HSE06 predicts that interstitial H in PbZrO3 (Pbam) has a distance from the H atom to its nearest neighbour, O (charge +1) of 0.96 Å and a distance from the H atom to its nearest neighbour, O (charge -1) of 2.15 Å.